Simulation summary

Task: estimate the r²SCAN result for N substituting for O (4-fold site) in monoclinic HfO2 (space group P21/c) (1 in 16).
Answer: total spin moment per cell 1 μ_B and largest local magnetic moment (spin contribution) 0.502 μ_B

Task: estimate the r²SCAN result for AlGa3 (space group Pm-3m).
Answer: atomic volume 17 Å³ per atom

Q: What does MS2 give for a neutral Ru antisite on the Ni site in NiRuSi2 (space group Pmn2_1) (32-atom cell, from the pure elements) (remark: doubtful: it includes the strain energy of another functional's geometry)?
A: The formation energy is 0.3 eV.

Q: What does optB88-vdW give for a neutral vacancy on the Si sublattice in β-MoSi2 (27-atom cell, Mo-rich) (remark: doubtful: it includes the strain energy of another functional's geometry)?
A: The formation energy is 0.7 eV.

Q: What does PBE+D3(BJ) give for ZrSeTe (space group P3m1)?
A: The unit cell dimension a is 3.808 Å, the cell parameter along the c axis is 19.00 Å, the calculated density is 6.217 g/cc, the mean distance to the closest neighbouring atom is 2.750 Å and the average layer spacing d_avg is 6.332 Å.

Task: estimate the r²SCAN result for the (010) surface of ordered Sn0.5Ge0.5N (space group Ima2) (3.8 Å film).
Answer: calculated minimum direct band gap 1.417 eV

Task: estimate the HSE06 result for Zr substituting for Ta in TaLuO4 (space group P2/c) (1 in 4).
Answer: calculated widest band gap in the vicinity of the Fermi level 5.345 eV, calculated electronic gap between occupied and empty levels 0.315 eV, total spin moment per cell 1 μ_B and largest local magnetic moment (spin contribution) 0.307 μ_B

Task: estimate the PBEsol result for a neutral Mg antisite on the Cd site in ordered Mg0.75Cd0.25S (space group R3m) (under -1.5% of biaxial strain in the (111) plane, 32-atom cell).
Answer: calculated widest band gap in the vicinity of the Fermi level 2.742 eV and calculated electronic gap between occupied and empty levels 2.742 eV

Task: estimate the revTPSS result for a neutral vacancy on the La sublattice in YLaO3 (space group Cm) (under +4.5% of biaxial strain in the (10-10) plane, 30-atom cell).
Answer: calculated widest band gap in the vicinity of the Fermi level 3.868 eV and calculated electronic gap between occupied and empty levels 0.000 eV

Q: What does r2SCAN+SOC give for the (11-20) surface of ordered Ta0.5Nb0.5N (space group P-6m2) (5.9 Å film)?
A: The calculated bandgap is 0.0 eV.

Q: What does PBE0@PBE give for a 2D form of ordered BiSbSe0.5Te2.5?
A: The electron affinity (EA) is 4.1 eV.

Task: estimate the PBE result for the (001) surface of rock salt LiCl (10.2 Å film).
Answer: ionization potential (IP) 7.1 eV

Task: estimate the HSE06@PBE result for a (110)-oriented film of SrS (about 8 Å thick, with Ca for the outermost Sr).
Answer: electron affinity (EA) 2.0 eV

Task: estimate the HSEsol result for PdK2Cl4 (space group P4/mmm) (under +0.75% of biaxial strain in the (001) plane).
Answer: calculated electronic gap between occupied and empty levels 3.179 eV

Q: What does LDA (VWN) give for the (110) surface of rock salt ZrN (9.7 Å film)?
A: The average DOS within approximately ±0.2 eV of the Fermi level is 0.371 states/eV per atom.

Q: What does r²SCAN give for ordered NiGe0.5Si0.5 (space group P2_1/m)?
A: The atomic volume is 13 Å³ per atom.